Simulation summary

[RPBE//rev-vdW-DF2] reaction Sc(Me-amd)3(g) + SiH4(g) → ScSi(s) + 3 C2H2(g) + 6 HCN(g) + 19/2 H2(g), Me-amd: N,N'-dimethylacetamidinate (remark: this method missed its lab check, putting depositions too far uphill): reaction energy (electronic) = 18.27 eV, free energy of reaction, ΔG_r, at 200 °C and a partial pressure of 1 bar for each gas = 4.93 eV, free energy of reaction, ΔG_r, at 300 °C and a partial pressure of 1 bar for each gas = 2.65 eV, free energy of reaction, ΔG_r, at 400 °C and a partial pressure of 1 bar for each gas = 0.35 eV
[rev-vdW-DF2] the reaction MoH2Cp2(g) + 13 O2(g) → Mo(s) + 10 CO2(g) + 6 H2O(g) (remark: this method missed its lab check, putting depositions too far uphill): reaction energy (electronic) = -55.02 eV, free energy of reaction, ΔG_r, at 200 °C and a partial pressure of 1 bar for each gas = -55.65 eV, free energy of reaction, ΔG_r, at 300 °C and a partial pressure of 1 bar for each gas = -55.89 eV, free energy of reaction, ΔG_r, at 400 °C and a partial pressure of 1 bar for each gas = -56.14 eV
[rev-vdW-DF2] reaction Co(iPr-amd)2(g) + 24 H2O(g) → Co(s) + 12 CO2(g) + 4 HCN(g) + 39 H2(g), iPr-amd: N,N'-diisopropylacetamidinate (remark: this method missed its lab check, putting depositions too far uphill): reaction energy (electronic) = 21.38 eV, free energy of reaction, ΔG_r, at 200 °C and a partial pressure of 1 bar for each gas = -3.14 eV, free energy of reaction, ΔG_r, at 300 °C and a partial pressure of 1 bar for each gas = -6.67 eV, free energy of reaction, ΔG_r, at 400 °C and a partial pressure of 1 bar for each gas = -10.31 eV
[r²SCAN+rVV10//rev-vdW-DF2] reaction Ir(EtCp)(chd)(g) + 39/4 O2(g) → Ir(s) + C6H6(g) + 7 CO2(g) + 11/2 H2O(g), chd: 1,3-cyclohexadiene (remark: this method missed its lab check, putting depositions too far uphill): reaction energy (electronic) = -40.79 eV, free energy of reaction, ΔG_r, at 200 °C and a partial pressure of 1 bar for each gas = -42.37 eV, free energy of reaction, ΔG_r, at 300 °C and a partial pressure of 1 bar for each gas = -42.74 eV, free energy of reaction, ΔG_r, at 400 °C and a partial pressure of 1 bar for each gas = -43.11 eV
[RPBE//rev-vdW-DF2] the reaction CoCp2(g) + 2 SiH4(g) → CoSi2(s) + 5 C2H2(g) + 4 H2(g) (remark: this method missed its lab check, putting depositions too far uphill): reaction energy (electronic) = 7.87 eV, free energy of reaction, ΔG_r, at 200 °C and a partial pressure of 1 bar for each gas = 3.23 eV, free energy of reaction, ΔG_r, at 300 °C and a partial pressure of 1 bar for each gas = 2.37 eV, free energy of reaction, ΔG_r, at 400 °C and a partial pressure of 1 bar for each gas = 1.50 eV
[r²SCAN+rVV10//rev-vdW-DF2] reaction 5 TiCl4(g) + 16 SiH2Cl2(g) → Ti5Si3(s) + 13 SiCl4(g) + 16 H2(g) (remark: this method missed its lab check, putting depositions too far uphill): reaction energy (electronic) = 1.45 eV, free energy of reaction, ΔG_r, at 200 °C and a partial pressure of 1 bar for each gas = -0.99 eV, free energy of reaction, ΔG_r, at 300 °C and a partial pressure of 1 bar for each gas = -1.38 eV, free energy of reaction, ΔG_r, at 400 °C and a partial pressure of 1 bar for each gas = -1.79 eV
[RPBE//rev-vdW-DF2] the reaction 2 Ni(dmap)2(g) + 7 Al(CH3CH(CH2)CH3)3(g) → Ni2Al3(s) + 4 Al(CH3CH(CH2)CH3)2(dmap)(g) + 13 CH3C(CH2)CH3(g) + 13/2 H2(g), dmap: 1-dimethylamino-2-propoxide (remark: this method missed its lab check, putting depositions too far uphill): reaction energy (electronic) = -4.16 eV, free energy of reaction, ΔG_r, at 200 °C and a partial pressure of 1 bar for each gas = -15.89 eV, free energy of reaction, ΔG_r, at 300 °C and a partial pressure of 1 bar for each gas = -17.96 eV, free energy of reaction, ΔG_r, at 400 °C and a partial pressure of 1 bar for each gas = -20.04 eV
[optB88-vdW//rev-vdW-DF2] reaction HfCpCl3(g) + 2 SiH3Cl(g) → HfSi(s) + 1/2 CpH(g) + SiCl2(g) + 5/4 C2H4(g) + 3 HCl(g) (remark: this method missed its lab check, putting depositions too far uphill): reaction energy (electronic) = 5.38 eV, free energy of reaction, ΔG_r, at 200 °C and a partial pressure of 1 bar for each gas = 3.63 eV, free energy of reaction, ΔG_r, at 300 °C and a partial pressure of 1 bar for each gas = 3.26 eV, free energy of reaction, ΔG_r, at 400 °C and a partial pressure of 1 bar for each gas = 2.89 eV